Compound; Symmetry; Method; Formation energy [eV atom⁻¹]
Sr6Pt2Au; P-31m; DFT (r2SCAN); -0.67